Calculated properties

Task: estimate the PBEsol result for Ge2SnS3 (P-3m1).
Answer: lowest ω_opt(Γ) (< 0 if imaginary) -73.34 1/cm

Task: estimate the PBEsol result for Ti5W4Al (P4/mmm).
Answer: lowest ω_opt(Γ) (< 0 if imaginary) 47.53 1/cm

Task: estimate the PET-OMAD-S (machine-learned potential) result for Ag2CuS2 (P21/c).
Answer: lowest ω_opt(Γ) (< 0 if imaginary) 17.33 1/cm

Task: estimate the MACE-MPA-0 (machine-learned potential) result for AlSc2InN4 (P2/m).
Answer: lowest ω_opt(Γ) (< 0 if imaginary) 122.4 1/cm

Q: What does EAM (force field) give for CoNi4Pd3 (Cmmm)?
A: The lowest ω_opt(Γ) (< 0 if imaginary) is 85.86 1/cm.

Q: What does PET-OMat-S (machine-learned potential) give for Mg4LaGa3 (P4/mmm)?
A: The lowest ω_opt(Γ) (< 0 if imaginary) is 73.03 1/cm.

Task: estimate the MACE-MPA-0 (machine-learned potential) result for CaMgAl4 (F-43m).
Answer: lowest ω_opt(Γ) (< 0 if imaginary) 138.7 1/cm

Q: What does PET-OMAD-S+D3(BJ) (machine-learned potential) give for C7H11NO4 (P21)?
A: The lowest ω_opt(Γ) (< 0 if imaginary) is 28.66 1/cm.

Q: What does GFN1-xTB (tight binding) give for MoPd7 (I4/mmm)?
A: The lowest ω_opt(Γ) (< 0 if imaginary) is 27.74 1/cm.

Task: estimate the LDA result for I3F (Cmc21).
Answer: lowest ω_opt(Γ) (< 0 if imaginary) 15.93 1/cm

Task: estimate the r2SCAN result for ScTa3O9 (Pnma).
Answer: lowest ω_opt(Γ) (< 0 if imaginary) 38.76 1/cm, direction-averaged optical dielectric constant 5.353 and directionally averaged long-wavelength refractive index 2.314

Task: estimate the SevenNet-l3i5 (machine-learned potential) result for La2TiZnAs2O2 (P-4m2).
Answer: lowest ω_opt(Γ) (< 0 if imaginary) 56.70 1/cm

Task: estimate the PBEsol result for ZrMnIrGe (F-43m).
Answer: lowest ω_opt(Γ) (< 0 if imaginary) 168.4 1/cm

Task: estimate the PET-OMat-S (machine-learned potential) result for NiPd3 (Cmmm).
Answer: lowest ω_opt(Γ) (< 0 if imaginary) 66.52 1/cm

Task: estimate the PET-OMat-S+D3(BJ) (machine-learned potential) result for C10H8Br2Fe (P21).
Answer: lowest ω_opt(Γ) (< 0 if imaginary) -76.38 1/cm

Q: What does PET-OMat-S (machine-learned potential) give for Hf2TiNb3C2 (P3m1)?
A: The lowest ω_opt(Γ) (< 0 if imaginary) is 29.14 1/cm.

Task: estimate the PET-OMat-S (machine-learned potential) result for Pt4Ni3PdAu4Al4 (I4mm).
Answer: lowest ω_opt(Γ) (< 0 if imaginary) 49.73 1/cm

Q: What does LDA give for MnPt2Al (Cmmm) (remark: not the ground state)?
A: The lowest ω_opt(Γ) (< 0 if imaginary) is 29.00 1/cm.

Q: What does vdW-DF3-opt1 give for HgAsSb (P3m1)?
A: The lowest ω_opt(Γ) (< 0 if imaginary) is 63.80 1/cm.

Task: estimate the PET-OMat-S (machine-learned potential) result for HgIn4Sb4Se (R3m).
Answer: lowest ω_opt(Γ) (< 0 if imaginary) 14.86 1/cm

Task: estimate the EAM (force field) result for FeCo9Ni2 (P3m1).
Answer: lowest ω_opt(Γ) (< 0 if imaginary) 33.75 1/cm

Q: What does SevenNet-0 (machine-learned potential) give for W4Cr3 (R-3m)?
A: The lowest ω_opt(Γ) (< 0 if imaginary) is 69.02 1/cm.

Q: What does HSE06 give for RuIr2Si2 (P-3m1)?
A: The lowest ω_opt(Γ) (< 0 if imaginary) is 135.9 1/cm.

Q: What does PET-MAD-S 1.6 (machine-learned potential) give for Mg3Zn2S2Te3 (Imm2)?
A: The lowest ω_opt(Γ) (< 0 if imaginary) is 36.56 1/cm.

Q: What does MACE-MPA-0 (machine-learned potential) give for NaBaOH (P4/nmm)?
A: The lowest ω_opt(Γ) (< 0 if imaginary) is -48.10 1/cm.

Task: estimate the PET-OMat-S (machine-learned potential) result for SnSi6C7 (Imm2).
Answer: lowest ω_opt(Γ) (< 0 if imaginary) 126.8 1/cm

Q: What does PBEsol give for TaIr (Pnma)?
A: The lowest ω_opt(Γ) (< 0 if imaginary) is 81.07 1/cm.

Task: estimate the HSE06 result for hcp lutecium (+0.75% uniaxial strain along [11-20]).
Answer: lowest ω_opt(Γ) (< 0 if imaginary) 64.97 1/cm

Q: What does PBEsol give for Ni5Au3 (Cmmm)?
A: The lowest ω_opt(Γ) (< 0 if imaginary) is 71.77 1/cm.

Q: What does SevenNet-l3i5 (machine-learned potential) give for Mg3Ag2P2Se (P4/mmm)?
A: The lowest ω_opt(Γ) (< 0 if imaginary) is -48.92 1/cm.

Q: What does MACE-MPA-0 (machine-learned potential) give for Ti4MnAu3 (P4/mmm)?
A: The lowest ω_opt(Γ) (< 0 if imaginary) is 37.96 1/cm.

Task: estimate the SevenNet-0 (machine-learned potential) result for Ti10FeCo (I4/mmm).
Answer: lowest ω_opt(Γ) (< 0 if imaginary) -33.45 1/cm